Computed values

antipolar orthorhombic (Pbca) Hf0.25Zr0.75O2 with Ge on 6.25% of the cation sites, stress-free, one quasi-random Zr23Hf7Ge2O64 cell by r2SCAN+rVV10 → effective coordination of Ge atoms 5.8, average bond distance of Ge to its bonded neighbors 1.946 Å, effective coordination of Zr atoms 6.8, average bond distance of Zr to its bonded neighbors 2.145 Å, effective coordination of Hf atoms 6.8, average bond distance of Hf to its bonded neighbors 2.135 Å
Mo(110) slab with a p(2×1) array of O adatoms in threefold-coordinated hollows (½ monolayer), In atom (in CH3In; bonded to C, and to 3 Mo of the surface) of reacted InMe3 (split into CH3In (on Mo) and 2 × CH3 (on Mo)), coverage 0.89 per nm² by RPBE ΔSCF on r2SCAN+rVV10 geometries (remark: its lab check passed, but had no case like this; its calibration, in a metal, may not carry over; other products may be lower) → binding energy of the In 3d5/2 photoemission line (zero at the Fermi level, calibrated using one measured line) 444.55 eV
indium zinc oxide (amorphous, 1 In per 5 Zn), Zn atom (bonded to 4 O at 1.92 to 2.09 Å), defect-free, quenched sample 2 by r2SCAN with semicore states (remark: such values missed their lab check; a learned potential made the glass) → ⁶⁷Zn quadrupolar coupling constant C_Q 29.1 MHz
isolated B⁰–Ag⁰ atom pair, lowest electronic state found, classical scattering by the repulsive part of the potential, Ag striking B at rest, by laboratory energy by scalar-relativistic r2SCAN (remark: not checked against measurements) → cross-section for nuclear stopping at an energy of 1098 eV 428 eV Å², cross-section for nuclear stopping at an energy of 3294 eV 758 eV Å², cross-section for nuclear stopping at an energy of 10979 eV 1170 eV Å², cross-section for nuclear stopping at an energy of 32936 eV 1510 eV Å²
tungsten (space group #229), migration of a substitutional Mg impurity atom into a neighboring V_W, 2.74 Å jump with fractional vector 0.5, 0.5, 0.5 by RPBE (remark: not checked against measurements) → energy barrier Eb 0.59 eV
AlSb (space group F-43m), As on Al's site, neutral, 1e20 defects/cm³, 300 K, relaxation-time approximation by r2SCAN + T-matrix and Boltzmann transport (remark: this method missed its lab check) → frequency below which phonons carry 50% of the heat 1.9 THz, phonon mean free path (MFP) at which cumulative κ reaches 50% of the total 140 nm
reaction SiCl2I* → SiCl2* + I* on Si-terminated ZrSi2(021) (axes c < a < b) by rev-vdW-DF2 (remark: this method missed its lab check) → activation energy from the adsorbed reactant 0.05 eV
organosilicate glass (SiCOH) with CH2 as a quarter of its bridges (modelled as Si32C16O48H32), reaction Si-O + H2O → Si-OH + H-O of one molecule with one Si-O bond, at one 1.63 Å bond picked for a low transition state, with the attacked Si bonded to 3 O and 1 C, and the leaving O to 2 Si at an angle of 138° to the bond by r2SCAN+rVV10 (remark: barely checked against measurements; the glass is a bond-switching model; probably about 0.2 eV too low, to judge by coupled cluster on molecules; the highest of 2 saddles) → ΔE‡ (relative to the separated gas molecule and glass) 0.74 eV, E_act with respect to the molecule's most favorable state next to the bond 1.27 eV